crystal  symmetry  system  theory  remark  result
bond-breaking step CH₃CH₂I* → CH₃CHI* + H* on iodine-precovered iridium (111), 4.8 I nm⁻²  -  1.03 nm² cell  r²SCAN+rVV10//rev-vdW-DF2  the same calculation in rev-vdW-DF2 missed its lab check on clean surfaces' barriers; an adsorbed state may be short-lived  E_TS − E(separately adsorbed products) 0.84 eV
a free-standing (010) film of 6 cation layers cut from polar orthorhombic (Pca21) HfO2  -  polar axis c, 2×1 cell, bare, doped with 2 Y for Hf and 1 O vacancy per 53 Å² cell, dopants in the outermost cation layer at the face with the higher vacuum level before doping  LDA on r²SCAN+rVV10 geometries  not checked against measurements  dopant formation energy with bixbyite Y₂O₃ as source and monoclinic HfO₂ as sink -0.329 eV per Y; dopant-induced change in the vacuum energy difference across the slab (surface with higher E_vac before doping minus the opposite surface) -1.65 eV
elementary step CHCHC* + * → CHC* + CH* on Si-terminated Mo₅Si₃(110)  -  -  r²SCAN+rVV10//rev-vdW-DF2  not checked against measurements  Δ_rE for separately adsorbed species 0.10 eV
wolfram  Im3̄m  ordered Se-for-W substitution (1 per 16 W sites), neutral W15Se cell of symmetry Pm-3m, in tension along [100], other stresses relaxed  DFT-PBEsol  -  true axial stress σ_t under 13.4% tensile strain 25.1 GPa; true axial stress σ_t under 15% tensile strain 24.7 GPa; true axial stress σ_t under 17.5% tensile strain 22.1 GPa